First-principles data

compound & symmetry & theory & mean atomic volume [Å³ per atom] \\
\hline
Zr3Ni & Cmcm & SevenNet-0 (machine-learned potential) & 20.0 \\
Ti3Nb2MoSi2 & C2 & PET-MAD-S 1.6 (machine-learned potential) & 15.5 \\
ZnGePAs & Cc & r2SCAN+D3(BJ) & 20.8 \\
CdAlBiTe & R3m & DFT-PBEsol & 32.8 \\
Mg4N2HF & Imma & PET-MAD-S 1.6 (machine-learned potential) & 11.0 \\
Ag5Cu & Amm2 & MEAM (force field) & 16.0 \\
Pb2CN2Cl2 & C2/m & hybrid DFT (HSE06) & 21.9 \\
Y2SiS & I4_1/amd & vdW-DF & 24.0 \\
FePt4 & I4/m & DFT (r2SCAN) & 14.8 \\
PtCo3Ni & Cm & DFT-PBEsol & 11.6 \\
TaCrB4 & P6/mmm & DFT-PBEsol & 8.3 \\
Ni5Ga4Al & P4/mmm & DFT-PBEsol & 11.8 \\